Calculated properties

[PBEsol] Mg2Sc6N (space group Fm-3m) (remark: doubtful): resistivity ρ at 300 K = 56.8 uOhm cm
[r2SCAN] AuAgZn2 (space group Fm-3m), on the lattice of ScAgZn2: resistivity ρ at 300 K = 10.7 uOhm cm
[PBEsol] Sc5RuAl4 (space group P4/mmm): resistivity ρ at 300 K = 24.0 uOhm cm
[PBEsol] CaPdGaGe (space group R3m): resistivity ρ at 300 K = 31.5 uOhm cm
[PBEsol] Cu2In (space group Fd-3m): resistivity ρ at 300 K = 7.2 uOhm cm
[r2SCAN] HfTaWMo (space group Pmmm): resistivity ρ at 300 K = 14.3 uOhm cm
[PBEsol] Pt2Zn4AlSi (space group P-6m2): resistivity ρ at 300 K = 11.0 uOhm cm
[PBEsol] PtAlSi (space group P4/nmm): resistivity ρ at 300 K = 13.5 uOhm cm
[PBEsol] rock salt HfN, ε_[111] = -0.8%, uniaxial: resistivity ρ at 300 K = 10.9 uOhm cm; vs expt.: unstrained HfN (Fm-3m): resistivity = 32 μΩ cm (300 K)
[PBEsol] Ta2NbIr (space group P42/mmc): resistivity ρ at 300 K = 28.4 uOhm cm
[PBEsol] Zr4PtGe (space group I422): resistivity ρ at 300 K = 86.4 uOhm cm
[PBEsol] Ta4Pt3 (space group P6/mmm): resistivity ρ at 300 K = 32.4 uOhm cm